Simulation summary

[DFT (PBEsol)] MgSe3Zn2 (P31m): m_e* = 0.12 mₑ
[r2SCAN meta-GGA] Mg4HgSe2Te3 (Imm2): m_e* = 0.18 mₑ
[HSE06 hybrid DFT] Na2Ag2SeTe (P-6m2): m_e* = 0.10 mₑ
[EV93] FMgNSr (R3m): m_e* = 0.42 mₑ
[DFT (PBEsol)] Na2LaTlI6 (R3): m_e* = 1.95 mₑ
[DFT (PBEsol)] CaO8Sb2Sn (Cmmm) (remark: doubtful: it relaxed to a cell whose proportions differ from the given one's by over 8%): m_e* = 0.24 mₑ
[AM05] InN6Sc2Y3 (P3m1): m_e* = 0.29 mₑ
[r2SCAN meta-GGA] InS3Y (Pnma): m_e* = 0.76 mₑ
[r2SCAN meta-GGA] Li2O3Si (Cc): m_e* = 0.55 mₑ
[DFT-LDA] BiBr6CsZn (P312) (remark: doubtful): m_e* = 0.78 mₑ
[r2SCAN meta-GGA] BrCl3KPdTl (Pm): m_e* = 0.95 mₑ
[r2SCAN+SOC] ordered Mg0.5Zn0.5SnAs2 (I-4): m_e* = 0.05 mₑ
[GLLB-SC] AsBaPS8Ti (P3) (remark: doubtful): m_e* = 2.07 mₑ
[DFT (PBEsol)] BaO6SnZr2 (Imm2): m_e* = 0.62 mₑ
[DFT (PBEsol)] AgBa2I6Tl (R3) (remark: doubtful): m_e* = 0.76 mₑ
[r2SCAN meta-GGA] ordered Ba0.5Ca0.5TiO3 (R3) (remark: doubtful): m_e* = 3.97 mₑ
[r2SCAN+D3(BJ)-ATM] NaLa2TaS6 (R3) (remark: doubtful): m_e* = 1.82 mₑ
[TASK] AlC3NSn3 (Pm): m_e* = 0.18 mₑ
[r2SCAN+D3(BJ)] AsGaSSi (P3m1): m_e* = 0.47 mₑ
[BLYP] NaHg2GaS4 (I-42m): m_e* = 0.12 mₑ
[AM05] BaMg7O8 (P-6m2): m_e* = 0.27 mₑ
[optB86b-vdW] ordered AlP0.4Sb0.6 (I-4m2): m_e* = 0.20 mₑ
[r2SCAN meta-GGA] CsRbTe (F-43m): m_e* = 0.33 mₑ
[DFT-LDA] Ga2MgSe4 (P-42m): m_e* = 0.15 mₑ